Calculated properties

[DFT (PBE)] c-HfO2: orientationally averaged effective hole mass (harmonic average) = 0.735 mₑ
[DFT (PBE)] Cs2S3 [Cmc21]: orientationally averaged effective hole mass (harmonic average) = 3.110 mₑ
[DFT (PBEsol)] GaScO3 [R3m], at the lattice parameters of GaAlO3: orientationally averaged effective hole mass (harmonic average) = 1.367 mₑ
[DFT (PBE)] scheelite-type NaO4I [I41/a] (remark: doubtful): orientationally averaged effective hole mass (harmonic average) = 6.622 mₑ
[rev-vdW-DF2] PbBeS2 [P-6m2]: orientationally averaged effective hole mass (harmonic average) = 0.912 mₑ
[PBE+D3(BJ)] AlB2N3 [P63/mmc]: orientationally averaged effective hole mass (harmonic average) = 2.287 mₑ
[r2SCAN+rVV10] YGa2N3 [P-3m1], at the lattice parameters of YSc2N3: orientationally averaged effective hole mass (harmonic average) = 0.652 mₑ
[WC] Sr2ScNbO6 [P4/mmm]: orientationally averaged effective hole mass (harmonic average) = 1.408 mₑ
[DFT (PBE)] BiSb3Pb4O14 [R-3m]: orientationally averaged effective hole mass (harmonic average) = 4.375 mₑ
[r2SCAN meta-GGA] Sr2TiSnO6 [P4/mmm] (remark: doubtful): orientationally averaged effective hole mass (harmonic average) = 1.134 mₑ
[vdW-DF] CdVO3 [Cmcm] (remark: doubtful: the gap is so narrow that the bands may be inverted): orientationally averaged effective hole mass (harmonic average) = 7.779 mₑ
[MS2] GeSi2O6 [C2] (remark: doubtful): orientationally averaged effective hole mass (harmonic average) = 3.329 mₑ